First-principles data

ordered Zr0.1875Ti0.8125 in No. 38 was studied in DFT (r2SCAN), where its absorption of a small sphere in water (400 to 700 nm) equals 12 μm²/μm³ and its absorption of a small sphere in water (700 to 1350 nm) equals 3.8 μm²/μm³.